## Al2NP (space group P3m1), +2% biaxial strain in the (0001) plane
PET-MAD-S 1.6 (machine-learned potential) results
volume: 15.3 Å³/atom

## trigonal Co5Ag2Cu (space group #156)
MACE-MPA-0 (machine-learned potential) results
lowest optical phonon at the zone centre (negative if imaginary): 35.03 cm⁻¹

## tetragonal LuGaO3 (space group #140)
PBE results
volume: 11.0 Å³/atom

## cubic Eu4PdSn (space group #216)
PBE+U results
largest spin moment on one atom: 6.840 μB

## tetragonal iron (space group #139)
PW91 results
net moment: 0.00 μB/atom
experiment: Fe (bct, I4/mmm): saturation moment per atom 2.2 μB (40 K, 0.8 nm film on MgO(001), Au capped, polarised neutron reflection)

## In2Al2AsSb3 (space group Imm2), at 2 GPa
PBE results
density of states within about 0.2 eV of the Fermi level: 0.490 states/eV per atom

## klockmannite copper(II) selenide, at 5 gigapascals
PBEsol results
density of states within about 0.4 eV of the Fermi level: 0.305 states/eV per atom

## trigonal CdZnTe2 (space group #156)
PBE results
hole mass (harmonic mean over directions): 0.205 m_e

## tetragonal AgIrCo2 (space group #123)
PET-OMat-S (machine-learned potential) results
shear modulus (Hill average): 68.72 GPa
Young's modulus (Hill average): 182.3 GPa
elastic constant C11: 246.2 GPa
elastic constant C12: 132.4 GPa
elastic constant C13: 153.0 GPa
elastic constant C33: 210.0 GPa

## Ag3Cu3Sn2 (space group Pm)
PET-OMat-S (machine-learned potential) results
energy of formation: 0.05 eV/atom

## tetragonal Si5C3Ge2 (space group #119), ε_biax = -3% in the (001) plane
SevenNet-0 (machine-learned potential) results
remark: doubtful: it relaxed to a cell whose proportions differ from the given one's by over 8%
volume: 13.7 Å³/atom

## tetragonal NaAg2PS4 (space group #121), -1.2% axial strain in the [001] direction
PBEsol results
computed band gap: 1.60 eV